Computed values

At the r2SCAN+rVV10 level, tetragonal Zr2Ni2Ag in P4/mbm shows a formation energy of -0.36 eV/atom. According to PBEsol, tetragonal Ti3W2Zn in P4/mmm has a formation energy of -0.06 eV/atom. At the MS1 level, rhombohedral SrRuO3 in R-3m (remark: doubtful: it includes the strain energy of another functional's geometry) shows a formation energy of -1.86 eV/atom. According to MACE-MPA-0 (machine-learned potential), melilite-type Sr2CuSi2O7 has a formation energy of -2.73 eV/atom. According to MACE-MPA-0 (machine-learned potential), rhombohedral Tl3AsSe3 in R3m has a formation energy of -0.33 eV/atom. At the PET-OMat-S (machine-learned potential) level, tetragonal Ti5MoSi4 in P4/m shows a formation energy of -0.75 eV/atom. According to PBEsol, monoclinic Ga5N3As2 in C2 has a formation energy of -0.27 eV/atom. According to r²SCAN, RuNi2Cu2Al5 in P4/mmm has a formation energy of -0.54 eV/atom. At the LDA level, Mn3Fe4Co in Pmm2 (remark: doubtful: it includes the strain energy of another functional's geometry) shows a formation energy of -0.10 eV/atom. At the r²SCAN level, monoclinic CaMgNbN3 in C2 shows a formation energy of -1.29 eV/atom. At the r2SCAN+rVV10 level, trigonal CsInVCl6 in P312 (remark: not the ground state) shows a formation energy of -1.78 eV/atom. At the r²SCAN level, monoclinic In5Ga3TeSe7 in Pm (remark: doubtful: it includes the strain energy of another functional's geometry) shows a formation energy of -0.62 eV/atom. According to RPA@r2SCAN, orthorhombic Ru2BC3 in Fmm2 (remark: doubtful: it includes the strain energy of another functional's geometry) has a formation energy of 0.41 eV/atom. At the HSE06 level, trigonal AuCuSn2 in P-3m1 (remark: doubtful: it includes the strain energy of another functional's geometry) shows a formation energy of -0.08 eV/atom. At the PET-OMAD-S (machine-learned potential) level, MgHgTeSe in Pm shows a formation energy of -0.57 eV/atom. At the SG4 level, cubic Mg3BeC2 in Pn-3m shows a formation energy of 0.40 eV/atom.